DFT results

Within transition-state theory on optB88-vdW//r2SCAN+rVV10 (no better than guessing on published processes), the initial uptake of methoxo(methyl)bis(methylcyclopentadienyl)hafnium after the inhibitor acetylacetone (enol) (100 Pa; a full layer wherever it stays) on bare W(110) versus amorphous SiO2 with 4.1 OH per nm² (precursor at 10 Pa) (remark: r2SCAN+rVV10 missed its lab check on sticking probabilities; first steps on ideal surfaces, not a film's selectivity; one patch of a glass that a learned potential made; the reference surface relaxed to a lower form; the slab has a lower form; this approach missed its lab check on selectivity; uptake on W(110) may be too high) is found to have a log10 of the uptake rate on W(110) over that on SiO2 (150 °C) of -18.2, a log10 of the uptake rate on W(110) over that on SiO2 (250 °C) of -16.3 and a log10 of the uptake rate on W(110) over that on SiO2 (350 °C) of -14.9.